Cd6S5Se in P3m1, substitutional Ag impurity at the Cd site (site 3 of 6), 4.17% Ag / PBEsol (remark: doubtful: the moment doesn't fit the electron count, so bands are partly filled on this k-mesh) / net spin magnetisation per cell: 0.556 μB / max. atomic spin moment m_s: 0.082 μB
cubic cesium tin bromide in Pm-3m / r2SCAN / volume per atom: 39.9 Å³/atom
Si2Ge5C in P-42m / revPBE (remark: doubtful: it includes the strain energy of another functional's geometry) / formation energy referenced to the P-43m phases of Si3Ge5 and Ge5C3: 90.03 meV atom⁻¹
TaNbC2 in P3m1, V substituting for Ta, 1 in 9 / r2SCAN (remark: doubtful: it includes the strain energy of another functional's geometry) / substitutional energy: 0.45 eV